Simulation summary

According to r2SCAN+U, tetragonal MgTaMoO$_{6}$ (space group P4$_{2}$nm) has an other spins edge below the valence band top of 0.75 eV and an other spins edge above the conduction band bottom of 0.53 eV. At the r²SCAN level, AgSeO4 (space group C2/c) shows an other spins edge below the valence band top of 0.93 eV and an other spins edge above the conduction band bottom of 2.08 eV.